First-principles data

compound; space group; functional; result
Br2GeLa2; P-3m1; r2SCAN+rVV10 shifted to the HSE06 gap; "calculated absorption onset relative to the band gap 0.13 eV; direct absorption onset at α = 10 μm⁻¹ 0.93 eV; α at 589 nm (direct transitions only) 23 per μm; limiting efficiency of a 0.5-micrometre-thick solar cell based on the direct absorption spectrum 19.8 %"
SrSb2B4O12; C2/c; DFT-HSE06; "calculated smallest direct gap 5.70 eV; calculated band gap with SOC 5.44 eV; calculated minimum direct band gap with spin-orbit coupling 5.70 eV"
Al2MgPd4Y; R-3m; DFT-r2SCAN; "ε2^inter(0.5 eV) 104; ε2^inter(0.75 eV) 31; ε2^inter(1 eV) 20; ε2^inter(1.25 eV) 19; ε2^inter(1.5 eV) 18; ε2^inter(2 eV) 5.7"
ordered Mg0.9375Zn0.0625O; P4/mmm; DFT-r2SCAN; "C11 355 GPa; C12 50.2 GPa; C13 99.8 GPa; C33 306 GPa; C44 152 GPa; C66 102 GPa"